First-principles data

| crystal | symmetry | system | method | remark | result |
|---|---|---|---|---|---|
| intermetallic TaNb₂Cr₂Mo | Cmmm | (010) biaxial strain, ε = +1.2% | HSE06 | without LO-TO splitting | ω_max(Γ) 261 cm-1 |
| Tl3BO3 | P63/m | - | r2SCAN+D3(BJ)-ATM | - | mean clamped-ion dielectric constant 5.449; long-wavelength index of refraction (isotropic average) 2.334 |
| MgCd4S2Te3 | R3m | - | r²SCAN | - | calculated electronic band gap 0.56 eV |
| intermetallic Nb₄CuAl | I422 | - | HSE06 | - | bulk elastic modulus 178 GPa |